formula; symmetry; theory; result
Y8Ge3PSe3; R-3m, No. 166; r²SCAN+rVV10; "electrons per atom (filled shells, P 3p) 4.0; band centre from the Fermi level (filled shells, P 3p) -3.04 eV; electrons per atom (filled shells, Se 4p) 4.6; band centre from the Fermi level (filled shells, Se 4p) -4.46 eV"
Li4AgI5; P3m1; r²SCAN+rVV10; "electrons per atom (filled shells, Ag 4d) 9.9; band centre from the valence band top (filled shells, Ag 4d) -2.85 eV; electrons per atom (filled shells, I 5p) 5.6; band centre from the valence band top (filled shells, I 5p) -2.17 eV"
Cu2HfSn; P63/mmc, No. 194; DFT (r2SCAN); "interband ε2 (0.5 eV) 27; interband ε2 (0.75 eV) 22; interband ε2 (1 eV) 21; interband ε2 (1.25 eV) 19; interband ε2 (1.5 eV) 22; interband ε2 (2 eV) 25"
Rb3K2AuBi2; R-3m, No. 166; r²SCAN+rVV10; distance to the next valence band 0.00 eV
InTiI4; C2/m; r²SCAN+SOC; "orbital moments (spins along [0.47 0 1], Ti) 0.032 μB; orbital moments (spins along b, Ti) -0.053 μB"
Y6Rh2Au; Immm, No. 71; DFT (r2SCAN); "magnetisation 0.020 T; spin polarisation at Fermi level -6 %"
SrGaOsO6; P312, No. 149; DFT (r2SCAN); volume 13.6 Å³/atom
EuBiVO5; P-1, No. 2; DFT (r2SCAN); states at Fermi level with spin-orbit coupling 0.67 per eV per atom
Y2ScTe3; Immm; r²SCAN+rVV10; band centre from the Fermi level (filled shells, Te 5p) -4.67 eV
CsTlGeO4; P21/m, No. 11; DFT (r2SCAN); "hole mass (along b) 1.1 m_e; hole mass (along a) 9.4 m_e"
Y3MnIn3Ge2; P-62m; DFT (r2SCAN); net moment 0.00 μB/atom
LaPdAl; Pbcm; DFT (r2SCAN); "mean Bader basin volume (La) 23.5 Å³; mean Bader basin volume (Pd) 26.2 Å³; mean Bader basin volume (Al) 16.0 Å³"